Computed values

nickel monoaluminide (NiAl) in Pm-3m, atomic O_ads on the (110) face, unreconstructed vicinal (5 4 -1) surface, steps along [1-11], 10.5 Å terraces, one O per 9.9 Å of step, O at the step bonded to 1 step-edge Al, 1 terrace Al and 1 step-edge Ni / GGA-PBEsol / height relative to the unrelaxed step edge 1.01 angstrom / signed horizontal distance from the ideal, unrelaxed step edge (downhill positive) -0.73 angstrom / closest O-Al contact 1.80 angstrom
copper (Cu) in Fm-3m, atomic B_ads on the (100) face, unreconstructed vicinal (9 -1 1) surface, steps along [011], 11.4 Å terraces, one B per 7.6 Å of step, B at the step bonded to 2 step-edge Cu, 2 terrace Cu and 1 subsurface Cu / GGA-PBEsol / height relative to the unrelaxed step edge 0.48 angstrom / signed horizontal distance from the ideal, unrelaxed step edge (downhill positive) -1.28 angstrom / closest B-Cu contact 1.94 angstrom